Relaxed structures from a DFT study of an O vacancy holding one H in amorphous Ga-Sn-Zn oxide (Ga:Sn:Zn = 1:2:4)

They can include metastable forms and reference structures, such as a clean host or a free molecule. Learned potentials proposed many of the starting structures, and made any amorphous part.

A periodic cell (Ga10O95Sn20Zn40), relaxed in r2SCAN:
165
Lattice="12.7073 0 0 0 12.7073 0 0 0 12.7073" pbc="T T T"
O 3.037 4.02 0.019
O 9.431 3.511 0.064
O 7.489 1.435 0.269
O 2.917 12.237 0.256
O 10.724 6.045 0.41
O 9.523 11.505 0.448
Sn 1.198 3.302 0.509
O 5.967 4.08 0.625
Ga 3.161 8.614 0.623
O 9.938 8.861 0.645
Zn 4.443 2.809 0.675
Sn 8.824 6.509 0.704
Sn 8.187 9.947 0.841
Zn 0.467 8.054 0.872
O 7.318 7.92 0.957
O 6.529 11.005 1.145
Zn 10.622 2.289 1.221
Sn 7.811 3.16 1.302
O 1.688 9.642 1.318
Ga 11.15 11.674 1.396
O 0.951 5.092 1.463
O 4.919 1.016 1.576
O 12.438 2.561 1.724
O 3.465 7.223 1.822
O 2.445 2.266 1.887
O 8.214 5.03 1.912
Zn 11.862 5.599 1.959
Sn 3.069 0.288 2.133
O 10.922 0.447 2.419
O 12.199 7.536 2.375
Zn 5.583 4.632 2.55
O 11.866 10.386 2.503
Zn 5.218 10.634 2.48
O 9.349 2.651 2.67
Zn 2.169 5.945 2.71
Sn 10.585 8.733 2.698
O 1.063 12.54 2.675
O 9.279 7.132 2.754
O 8.739 9.836 2.837
O 6.541 2.934 2.898
Ga 1.197 10.633 2.875
O 3.335 11.133 2.918
Zn 7.473 7.852 2.985
Ga 12.606 1.268 3.082
O 3.687 4.629 3.223
Zn 4.698 7.368 3.217
O 7.867 0.247 3.26
Sn 5.943 1.084 3.388
O 5.936 9.011 3.448
Zn 9.386 5.181 3.538
O 6.265 6.212 3.462
Sn 2.787 2.999 3.818
O 11.347 5.122 3.822
Sn 9.52 1.066 3.932
O 3.744 1.224 3.9
Zn 7.816 11.148 3.992
O 5.699 11.868 3.999
O 0.897 2.472 4.272
O 1.441 6.574 4.369
O 1.271 9.859 4.515
Zn 12.258 6.938 4.635
O 11.372 1.509 4.662
O 11.004 8.506 4.652
Zn 11.861 3.518 4.764
Zn 2.266 8.191 4.895
Zn 4.024 11.759 4.958
O 4.183 7.718 5.067
O 8.427 4.911 5.188
Ga 6.807 5.701 5.183
O 5.848 1.803 5.294
O 9.73 11.792 5.289
Sn 5.855 9.056 5.468
O 8.813 1.839 5.645
Zn 10.914 10.103 5.59
O 2.317 12.339 5.603
O 7.552 10.162 5.66
O 2.836 3.053 5.916
Zn 1.666 1.392 5.962
O 6.907 7.419 5.982
O 5.435 4.887 6.061
O 4.542 10.281 6.242
Zn 11.319 0.317 6.34
Zn 4.72 3.107 6.319
Zn 4.109 6.242 6.321
Sn 1.462 10.727 6.389
Zn 9.148 3.696 6.482
O 11.101 3.906 6.577
O 12.22 11.176 6.649
Sn 7.138 1.591 6.76
O 12.373 6.927 6.804
O 2.143 8.866 6.79
Sn 8.612 11.196 7.06
O 0.172 1.284 7.162
O 7.061 12.479 7.426
Ga 11.506 5.459 7.539
Zn 2.086 3.917 7.632
O 2.709 5.722 7.558
Zn 1.401 7.226 7.578
O 10.14 9.808 7.557
Zn 3.871 9.128 7.825
O 5.656 2.42 7.892
Zn 6.724 7.021 7.869
O 10.073 12.502 7.923
O 8.254 2.755 8.013
O 4.816 7.365 7.992
Zn 12.018 2.708 8.069
O 10.064 6.456 8.08
Zn 11.106 8.099 8.103
O 1.828 11.373 8.199
O 0.146 4.48 8.459
O 7.467 5.312 8.554
O 7.663 10.454 8.688
Zn 1.373 0.668 8.791
Sn 11.477 11.069 8.761
O 2.182 2.519 8.886
Ga 6.542 3.751 8.855
Zn 9.304 1.3 9.012
O 12.439 9.254 9.015
Zn 6.055 11.496 9.036
O 4.503 10.337 9.187
O 4.816 4.521 9.332
O 2.474 7.833 9.264
Sn 3.822 6.271 9.392
O 7.561 7.794 9.38
O 10.813 2.394 9.488
Ga 2.908 11.054 9.658
O 12.491 12.497 9.691
Sn 8.83 6.22 9.766
O 2.836 0.106 10.046
Sn 8.603 9.379 10.03
Zn 3.511 3.232 10.088
Ga 0.623 4.962 10.197
O 0.008 6.683 10.16
O 10.163 10.669 10.327
O 8.21 0.7 10.445
O 2.441 5.099 10.393
O 10.342 5.096 10.406
O 9.887 7.873 10.485
Sn 1.008 8.432 10.503
O 6.817 3.279 10.639
O 5.705 12.286 10.833
O 1.962 10.142 10.966
Sn 6.471 1.387 11.231
Sn 10.65 3.331 11.22
O 4.826 6.498 11.296
Zn 12.424 0.53 11.455
O 4.427 2.009 11.486
Zn 11.27 6.864 11.472
O 12.602 3.959 11.603
Zn 6.15 4.948 11.571
O 7.416 9.66 11.624
Ga 2.963 0.834 11.653
O 7.83 6.087 11.651
O 1.318 1.637 12.004
Zn 6.061 7.935 12.042
O 12.323 8.643 11.954
Zn 10.99 10.013 11.95
Zn 9.114 0.389 12.12
O 10.832 1.433 12.104
Zn 5.598 10.904 12.122
Zn 3.056 5.857 12.284
O 2.026 7.54 12.264
O 4.677 9.267 12.63
Zn 1.403 11.036 12.582
O 12.257 11.583 12.617

A periodic cell (Ga10HO94Sn20Zn40, charge +1), relaxed in r2SCAN:
165
Lattice="12.7073 0 0 0 12.7073 0 0 0 12.7073" pbc="T T T"
Zn 1.556 10.995 0.046
O 7.44 1.384 0.234
O 4.827 9.465 0.302
O 9.622 11.463 0.334
O 10.705 5.904 0.39
O 2.977 12.277 0.392
Sn 1.195 3.295 0.497
Zn 4.437 2.887 0.616
O 6.013 4.077 0.641
Ga 3.294 8.563 0.574
O 10.084 8.815 0.592
Sn 8.82 6.343 0.721
Sn 8.327 9.86 0.682
O 7.429 7.859 0.821
O 6.817 11.084 0.97
Zn 10.608 2.247 1.157
Sn 7.778 3.08 1.295
Zn 0.497 8.598 1.287
Ga 11.182 11.706 1.304
O 0.989 5.085 1.418
O 2.032 9.65 1.39
O 4.87 1.179 1.455
O 12.383 2.622 1.71
O 3.626 7.09 1.676
O 2.38 2.337 1.944
Zn 11.907 5.531 1.887
O 8.244 4.918 1.972
Zn 5.337 10.416 2.022
Sn 3.102 0.387 2.224
O 12.153 7.483 2.327
O 10.97 0.376 2.441
O 11.855 10.309 2.387
O 9.289 2.483 2.537
Zn 5.611 4.571 2.637
Zn 2.254 5.973 2.573
O 9.258 7.081 2.729
Sn 10.552 8.658 2.72
O 8.821 9.76 2.734
O 1.122 12.643 2.74
Zn 7.449 7.837 2.854
O 6.533 2.845 2.977
Ga 12.572 1.378 3.102
Zn 4.734 7.371 3.142
O 4.539 11.819 3.136
O 7.751 0.074 3.17
Sn 5.887 0.95 3.204
O 3.714 4.684 3.216
O 6.305 6.229 3.437
O 6.009 9.072 3.361
Zn 9.399 5.239 3.598
Ga 0.35 11.133 3.584
O 11.365 5.124 3.769
Sn 9.415 1.03 3.904
O 3.8 1.431 3.916
Sn 2.753 3.118 3.867
Zn 8.205 11.071 3.963
O 1.549 6.657 4.245
O 0.863 2.531 4.316
Zn 12.359 6.852 4.413
O 1.437 10.031 4.508
O 11.238 1.639 4.595
O 11.107 8.383 4.628
H 12.23 11.967 4.653
Zn 11.793 3.531 4.752
Zn 2.3 8.314 4.767
O 4.224 7.837 4.959
O 5.871 0.534 5.197
O 8.454 5.05 5.246
Ga 6.813 5.788 5.189
O 9.586 12.052 5.233
O 8.45 2.065 5.339
Zn 4.271 12.072 5.256
Sn 5.898 9.116 5.383
O 7.595 10.233 5.578
O 2.41 12.424 5.672
O 5.378 4.964 5.944
Zn 1.653 1.457 6.019
O 2.76 3.164 5.959
O 6.916 7.496 6.005
Zn 11.394 0.054 6.148
Zn 4.061 6.358 6.189
O 4.681 10.386 6.239
Zn 9.05 3.671 6.433
Zn 11.258 8.949 6.385
Sn 1.566 10.771 6.435
O 11.02 3.945 6.547
Sn 7.021 1.431 6.56
O 2.268 8.899 6.729
O 12.361 7.06 6.793
O 12.267 10.782 6.809
Zn 4.404 3.581 6.879
Sn 8.698 11.142 7.027
O 0.069 1.181 7.085
Ga 11.463 5.523 7.414
O 2.659 5.761 7.42
Zn 1.418 7.329 7.529
O 5.636 2.347 7.632
Zn 1.848 4.003 7.611
O 7.306 12.532 7.63
Zn 3.949 9.145 7.81
O 10.068 9.649 7.772
O 8.181 2.638 7.886
Zn 6.73 7.025 7.889
O 4.823 7.346 7.926
O 10.17 12.371 7.872
Zn 11.913 2.654 7.97
O 10.104 6.52 8.122
O 1.909 11.393 8.248
O 0.053 4.526 8.424
O 7.461 5.259 8.509
O 7.615 10.269 8.537
O 2.119 2.485 8.74
Ga 6.614 3.62 8.698
Zn 1.369 0.65 8.798
Sn 11.57 11.019 8.791
Zn 9.244 1.177 8.89
O 4.679 4.355 8.873
Zn 11.356 7.756 8.997
Zn 6.135 11.457 8.986
Sn 3.797 6.184 9.248
O 2.475 7.785 9.207
O 12.556 9.238 9.238
O 4.556 10.323 9.188
O 10.764 2.272 9.417
O 7.558 7.683 9.505
Sn 8.868 6.085 9.746
Ga 2.996 11.093 9.71
O 12.54 12.471 9.711
Sn 8.746 9.329 9.832
Zn 3.44 3.142 9.988
O 2.853 0.138 10.103
Ga 0.544 4.974 10.193
O 2.409 5.024 10.261
O 10.358 4.953 10.291
O 12.686 6.732 10.296
O 10.232 10.624 10.334
O 8.215 0.711 10.428
O 6.713 3.235 10.507
O 9.964 7.79 10.5
Sn 1.216 8.428 10.638
O 5.717 12.244 10.761
O 4.972 6.358 11.049
O 2.121 10.17 11.052
Sn 6.448 1.345 11.192
Sn 10.632 3.221 11.153
O 4.43 2.021 11.413
Zn 12.502 0.499 11.468
Zn 6.181 4.824 11.543
Zn 6.548 7.69 11.533
O 7.531 9.562 11.461
O 12.586 3.895 11.559
O 7.855 5.991 11.623
Ga 3.006 0.817 11.733
Zn 11.373 7.089 11.804
Zn 11.153 10.033 11.92
O 1.353 1.622 12.035
Zn 5.788 10.812 11.991
Zn 9.098 0.357 12.086
O 10.857 1.364 12.087
O 2.367 7.516 12.066
O 12.535 8.678 12.133
Zn 3.182 5.807 12.19
O 3.035 4.005 12.646
O 12.394 11.563 12.631
O 9.359 3.446 12.679

A periodic cell (Ga10HO94Sn20Zn40, charge +1), relaxed in HSE06:
165
Lattice="12.7073 0 0 0 12.7073 0 0 0 12.7073" pbc="T T T"
Zn 1.565 10.99 0.049
O 7.425 1.401 0.223
O 4.797 9.491 0.324
O 9.614 11.477 0.335
O 10.687 5.929 0.388
O 2.957 12.299 0.409
Sn 1.195 3.288 0.509
Zn 4.441 2.888 0.607
O 6.021 4.072 0.64
Ga 3.285 8.559 0.589
O 10.102 8.855 0.598
Sn 8.809 6.325 0.72
Sn 8.345 9.864 0.676
O 7.459 7.857 0.806
O 6.831 11.06 0.971
Zn 10.609 2.233 1.158
Sn 7.774 3.076 1.294
Zn 0.479 8.588 1.25
Ga 11.171 11.696 1.308
O 0.982 5.065 1.437
O 2.011 9.639 1.39
O 4.863 1.186 1.475
O 12.384 2.606 1.705
O 3.616 7.108 1.708
Zn 11.899 5.531 1.867
O 2.369 2.327 1.95
O 8.252 4.908 1.967
Zn 5.343 10.424 2.03
Sn 3.103 0.394 2.232
O 12.139 7.488 2.312
O 10.971 0.367 2.443
O 11.842 10.314 2.406
O 9.268 2.445 2.515
Zn 5.609 4.565 2.647
Zn 2.257 5.964 2.583
O 9.259 7.087 2.709
Sn 10.549 8.661 2.708
O 8.827 9.758 2.728
Zn 7.451 7.845 2.832
O 1.133 12.644 2.761
O 6.529 2.836 2.965
Ga 12.569 1.37 3.101
O 4.542 11.836 3.138
O 7.737 0.073 3.199
Sn 5.882 0.953 3.21
O 3.703 4.658 3.22
Zn 4.744 7.379 3.159
O 6.311 6.232 3.432
O 6.022 9.077 3.373
Zn 9.399 5.268 3.604
Ga 0.352 11.133 3.585
O 11.361 5.124 3.755
Sn 9.41 1.027 3.901
O 3.787 1.43 3.914
Sn 2.742 3.103 3.864
Zn 8.224 11.064 3.971
O 1.544 6.682 4.248
O 0.861 2.53 4.31
Zn 12.357 6.858 4.344
O 1.424 10.041 4.532
O 11.226 1.647 4.575
O 11.102 8.371 4.613
H 12.232 11.984 4.649
Zn 11.798 3.533 4.746
Zn 2.31 8.331 4.776
O 4.235 7.854 4.971
O 5.856 0.568 5.197
O 8.448 5.054 5.243
Ga 6.816 5.8 5.183
O 9.582 12.065 5.239
O 8.448 2.059 5.332
Zn 4.28 12.068 5.265
Sn 5.922 9.116 5.382
O 7.619 10.22 5.59
O 2.421 12.415 5.702
O 2.76 3.168 5.944
O 5.383 4.982 5.934
Zn 1.656 1.452 6.021
O 6.908 7.497 6.014
Zn 11.388 0.061 6.155
Zn 4.076 6.374 6.204
O 4.72 10.379 6.237
Zn 9.059 3.668 6.417
Zn 11.262 8.951 6.368
Sn 1.559 10.777 6.449
O 11.029 3.956 6.542
Sn 7.032 1.425 6.552
O 2.276 8.919 6.742
Zn 4.419 3.578 6.842
O 12.272 10.783 6.819
O 12.341 7.098 6.9
Sn 8.707 11.14 7.034
O 0.061 1.191 7.079
Ga 11.464 5.519 7.431
O 2.662 5.769 7.424
Zn 1.432 7.345 7.548
O 5.653 2.356 7.602
Zn 1.856 4.006 7.607
O 7.309 12.524 7.603
Zn 3.969 9.153 7.807
O 10.072 9.654 7.759
O 8.179 2.635 7.87
Zn 6.727 7.014 7.901
O 4.823 7.344 7.946
O 10.167 12.36 7.878
Zn 11.909 2.655 7.979
O 10.085 6.485 8.128
O 1.908 11.393 8.253
O 0.055 4.517 8.428
O 7.455 5.256 8.543
O 7.64 10.286 8.553
O 2.127 2.472 8.717
Ga 6.617 3.611 8.687
Zn 1.365 0.638 8.806
Sn 11.569 11.01 8.788
Zn 9.244 1.183 8.9
O 4.673 4.353 8.851
Zn 11.368 7.754 8.967
Zn 6.14 11.457 8.992
Sn 3.796 6.171 9.242
O 2.482 7.769 9.23
O 4.548 10.339 9.185
O 12.558 9.248 9.254
O 10.74 2.311 9.423
O 7.567 7.687 9.51
Sn 8.872 6.087 9.745
Ga 2.986 11.089 9.717
O 12.517 12.47 9.705
Sn 8.752 9.329 9.836
Zn 3.457 3.12 9.953
O 2.835 0.126 10.126
Ga 0.553 4.968 10.192
O 2.416 5.012 10.254
O 10.347 4.973 10.337
O 12.7 6.724 10.279
O 10.238 10.609 10.322
O 8.2 0.718 10.427
O 6.68 3.213 10.49
O 9.964 7.793 10.472
Sn 1.218 8.419 10.639
O 5.728 12.245 10.771
O 4.967 6.339 11.031
O 2.117 10.158 11.051
Sn 6.442 1.341 11.192
Sn 10.637 3.236 11.165
O 4.424 2.009 11.413
Zn 12.491 0.49 11.473
Zn 6.189 4.811 11.535
Zn 6.578 7.674 11.5
O 7.551 9.557 11.462
O 12.585 3.901 11.562
O 7.859 5.987 11.62
Ga 2.99 0.826 11.743
Zn 11.363 7.062 11.759
Zn 11.168 10.03 11.909
O 1.342 1.634 12.035
Zn 5.795 10.807 12.003
Zn 9.093 0.37 12.081
O 10.852 1.377 12.076
O 2.363 7.514 12.076
O 12.529 8.653 12.11
Zn 3.179 5.799 12.162
O 12.39 11.554 12.641
O 9.358 3.436 12.678
O 3.021 4.006 12.666

A periodic cell (Ga10O95Sn20Zn40), relaxed in HSE06:
165
Lattice="12.7073 0 0 0 12.7073 0 0 0 12.7073" pbc="T T T"
O 3.021 4.016 0.04
O 9.418 3.504 0.052
O 7.469 1.452 0.26
O 2.894 12.26 0.272
O 10.704 6.064 0.411
Sn 1.194 3.296 0.519
O 9.513 11.53 0.459
O 5.972 4.075 0.633
Ga 3.17 8.604 0.626
Zn 4.443 2.808 0.668
Sn 8.81 6.479 0.702
O 9.968 8.913 0.65
Sn 8.21 9.955 0.836
O 7.351 7.92 0.935
Zn 0.475 8.084 0.871
O 6.543 10.978 1.141
Zn 10.626 2.286 1.211
Sn 7.807 3.159 1.298
O 1.706 9.649 1.326
Ga 11.143 11.673 1.397
O 0.945 5.069 1.48
O 4.913 1.014 1.596
O 12.438 2.548 1.72
O 3.466 7.238 1.845
O 2.432 2.25 1.893
O 8.218 5.019 1.913
Zn 11.864 5.612 1.953
Sn 3.071 0.288 2.145
O 10.924 0.44 2.426
O 12.194 7.545 2.356
O 11.87 10.386 2.497
Zn 5.245 10.653 2.499
O 9.338 2.634 2.64
Zn 5.588 4.618 2.571
Zn 2.174 5.938 2.713
O 9.283 7.14 2.728
Sn 10.591 8.734 2.681
O 1.07 12.54 2.693
O 8.749 9.828 2.829
O 6.545 2.915 2.886
Ga 1.191 10.639 2.878
O 3.349 11.145 2.916
Zn 7.479 7.866 2.96
Ga 12.604 1.264 3.079
O 3.678 4.598 3.223
Zn 4.708 7.373 3.232
O 7.874 0.245 3.284
Sn 5.949 1.077 3.388
O 6.273 6.214 3.461
O 5.947 9.013 3.458
Zn 9.385 5.226 3.552
Sn 2.776 2.981 3.811
O 11.343 5.125 3.817
Sn 9.517 1.09 3.916
O 3.739 1.228 3.901
Zn 7.879 11.145 4.019
O 5.704 11.881 4.009
O 0.891 2.47 4.267
O 1.442 6.602 4.361
O 1.286 9.883 4.522
Zn 12.258 6.941 4.628
O 11.005 8.512 4.628
O 11.359 1.506 4.651
Zn 11.863 3.522 4.764
Zn 2.278 8.211 4.896
Zn 4.027 11.752 4.964
O 4.193 7.728 5.077
O 8.425 4.93 5.193
Ga 6.808 5.719 5.186
O 5.865 1.801 5.281
O 9.716 11.77 5.309
Sn 5.87 9.058 5.464
O 8.807 1.843 5.626
Zn 10.9 10.091 5.598
O 2.328 12.335 5.633
O 7.554 10.16 5.68
O 2.838 3.053 5.898
Zn 1.667 1.392 5.966
O 5.437 4.894 6.043
O 6.893 7.425 5.999
O 4.565 10.267 6.241
Zn 11.314 0.304 6.337
Zn 4.729 3.109 6.291
Zn 4.119 6.248 6.33
Sn 1.457 10.733 6.396
Zn 9.151 3.695 6.468
O 11.104 3.914 6.578
Sn 7.141 1.587 6.745
O 12.221 11.161 6.658
O 12.367 6.925 6.816
O 2.141 8.883 6.794
Sn 8.617 11.192 7.073
O 0.158 1.287 7.154
O 7.087 12.487 7.424
Ga 11.507 5.457 7.546
Zn 2.085 3.92 7.618
O 2.703 5.728 7.554
Zn 1.401 7.235 7.577
O 10.14 9.806 7.564
Zn 3.881 9.13 7.82
O 5.665 2.42 7.864
Zn 6.712 7.018 7.891
O 10.073 12.488 7.928
O 8.244 2.751 7.989
O 4.807 7.359 8.013
Zn 12.011 2.708 8.076
O 10.069 6.444 8.1
Zn 11.103 8.095 8.114
O 1.824 11.37 8.201
O 0.139 4.479 8.47
O 7.46 5.313 8.586
O 7.676 10.462 8.699
Zn 1.363 0.654 8.79
Ga 6.531 3.748 8.84
Sn 11.475 11.059 8.759
O 2.185 2.503 8.852
Zn 9.297 1.302 9.012
O 12.437 9.254 9.029
Zn 6.056 11.495 9.04
O 4.49 10.352 9.178
O 4.795 4.514 9.285
O 2.464 7.811 9.276
Sn 3.808 6.254 9.385
O 7.576 7.801 9.382
O 10.793 2.415 9.492
Ga 2.897 11.055 9.661
O 12.472 12.487 9.686
Sn 8.829 6.224 9.771
Zn 3.52 3.206 10.047
Sn 8.607 9.38 10.034
O 2.812 0.097 10.068
Ga 0.619 4.959 10.205
O 0.016 6.679 10.18
O 10.168 10.651 10.316
O 8.199 0.72 10.449
O 2.439 5.081 10.385
O 10.32 5.099 10.425
O 9.878 7.874 10.483
Sn 1.012 8.425 10.505
O 6.772 3.265 10.622
O 5.714 12.29 10.839
O 1.959 10.131 10.963
Sn 6.462 1.386 11.231
Sn 10.648 3.341 11.222
O 4.822 6.475 11.277
Zn 12.412 0.53 11.454
O 4.418 1.998 11.484
Zn 11.262 6.877 11.471
O 12.592 3.958 11.607
Zn 6.156 4.937 11.573
O 7.442 9.668 11.627
Ga 2.946 0.841 11.664
O 7.828 6.084 11.651
O 12.336 8.644 11.946
Zn 11.011 10.023 11.941
O 1.307 1.653 12
Zn 6.06 7.925 12.039
Zn 9.103 0.406 12.12
O 10.825 1.446 12.094
Zn 5.623 10.889 12.12
Zn 3.054 5.844 12.263
O 2.035 7.539 12.269
O 4.678 9.25 12.613
Zn 1.409 11.029 12.583
O 12.257 11.586 12.624

A periodic cell (Ga10HO94Sn20Zn40, charge +1), relaxed in r2SCAN:
165
Lattice="12.7073 0 0 0 12.7073 0 0 0 12.7073" pbc="T T T"
O 9.406 3.52 0.008
O 12.379 11.621 0.025
O 3.007 4.02 0.126
O 7.515 1.428 0.258
O 9.676 11.402 0.315
O 2.948 12.279 0.264
O 10.786 6 0.375
Zn 4.47 2.885 0.548
Sn 1.147 3.293 0.53
O 4.619 9.65 0.489
O 5.976 4.14 0.566
O 10.004 8.737 0.586
Sn 8.902 6.502 0.675
Ga 3.194 8.582 0.671
Sn 8.306 9.87 0.736
Zn 0.494 7.906 0.799
O 7.38 7.907 0.869
O 6.821 11.12 0.994
Zn 10.535 2.279 1.18
Sn 7.767 3.205 1.228
O 0.933 5.122 1.43
O 1.651 9.496 1.351
Ga 11.163 11.727 1.431
O 4.912 1.222 1.466
O 12.302 2.687 1.75
O 3.49 7.128 1.785
O 8.201 5.057 1.86
O 2.199 2.147 1.964
Zn 11.852 5.56 1.987
Sn 3.214 0.334 2.102
Zn 5.451 10.424 2.153
O 10.675 0.499 2.351
O 12.238 7.529 2.358
Zn 5.522 4.592 2.542
O 9.263 2.743 2.647
O 11.855 10.417 2.552
Zn 2.147 5.935 2.701
O 9.282 7.108 2.737
Sn 10.612 8.671 2.686
O 8.898 9.852 2.732
O 6.544 2.941 2.883
Zn 7.432 7.708 2.88
Ga 1.022 10.344 2.914
H 0.535 0.084 3.022
O 2.441 11.498 3.027
Ga 12.494 1.426 3.133
O 3.646 4.611 3.196
Zn 4.68 7.312 3.207
Sn 5.877 1.106 3.336
O 5.039 11.928 3.309
O 5.985 8.96 3.379
O 7.718 0.163 3.468
Zn 9.345 5.131 3.513
O 6.247 6.16 3.454
Sn 2.67 3.036 3.804
O 11.301 5.156 3.837
Sn 9.385 1.182 3.877
O 3.727 1.342 3.866
Zn 8.225 11.06 4.021
O 0.785 2.614 4.349
O 1.429 6.507 4.383
O 11.233 1.57 4.64
O 10.997 8.448 4.646
O 1.152 9.703 4.614
Zn 12.251 6.896 4.677
Zn 11.8 3.586 4.827
Zn 3.821 11.703 4.796
O 4.193 7.694 5.047
Zn 2.253 8.099 4.97
O 8.413 4.887 5.182
Ga 6.804 5.692 5.186
O 5.789 1.635 5.294
O 9.741 11.668 5.319
Sn 5.853 9.056 5.392
O 7.486 10.232 5.612
O 8.759 1.841 5.653
Zn 10.949 9.979 5.676
O 2.273 12.348 5.7
O 2.811 3.055 5.899
Zn 1.63 1.413 5.986
O 5.429 4.848 6.029
O 6.902 7.427 5.972
O 4.507 10.313 6.07
Zn 4.701 3.06 6.239
Zn 11.273 0.299 6.281
Zn 4.139 6.225 6.331
Sn 1.446 10.692 6.421
Zn 9.111 3.709 6.52
O 11.062 3.904 6.623
O 12.198 11.14 6.672
Sn 7.099 1.556 6.758
O 12.418 6.91 6.838
O 2.195 8.849 6.826
O 0.111 1.25 7.147
Sn 8.613 11.169 7.061
O 7.09 12.471 7.492
Zn 2.061 3.92 7.585
Ga 11.535 5.446 7.554
O 2.754 5.706 7.589
Zn 1.432 7.213 7.627
O 10.116 9.753 7.631
Zn 3.914 9.138 7.78
O 5.626 2.445 7.854
Zn 6.747 7.045 7.868
O 10.069 12.476 7.908
O 8.224 2.717 8.018
O 10.064 6.435 8.02
O 4.842 7.363 7.98
Zn 11.998 2.681 8.069
Zn 11.14 8.058 8.233
O 1.762 11.322 8.25
O 0.17 4.448 8.464
O 7.501 5.298 8.488
O 7.614 10.345 8.611
Zn 1.357 0.649 8.783
O 2.207 2.485 8.803
Ga 6.601 3.716 8.826
Sn 11.517 11.077 8.753
Zn 9.295 1.255 9.015
O 12.487 9.259 9.026
Zn 6.07 11.491 9.021
O 4.503 10.349 9.132
O 2.515 7.827 9.275
O 4.929 4.545 9.448
Sn 3.856 6.273 9.404
O 10.765 2.402 9.463
O 7.511 7.744 9.487
Sn 8.874 6.171 9.7
Ga 2.916 11.056 9.661
O 12.48 12.515 9.715
Zn 3.582 3.171 9.932
Sn 8.691 9.372 9.919
O 2.828 0.109 10.038
O 0.071 6.674 10.149
Ga 0.682 4.945 10.197
O 9.969 7.853 10.321
O 10.207 10.666 10.314
O 8.213 0.603 10.437
O 2.506 5.059 10.409
O 10.39 5.1 10.384
Sn 1.061 8.444 10.502
O 6.894 3.221 10.609
O 5.693 12.256 10.813
O 2.039 10.132 11.015
Sn 6.495 1.343 11.219
Sn 10.67 3.324 11.201
O 4.89 6.586 11.261
O 4.445 2.02 11.396
Zn 11.302 6.858 11.434
Zn 12.462 0.513 11.494
Zn 6.11 4.894 11.451
O 7.471 9.577 11.521
Ga 2.969 0.858 11.636
O 12.618 3.948 11.584
O 7.87 6.078 11.599
Zn 6.536 7.714 11.586
O 12.353 8.638 11.929
O 1.325 1.655 12.002
Zn 11.081 10.071 11.953
Zn 9.148 0.336 12.097
O 10.841 1.424 12.081
Zn 5.699 10.867 12.094
O 2.113 7.536 12.232
Zn 3.107 5.835 12.308
Zn 1.509 10.98 12.676
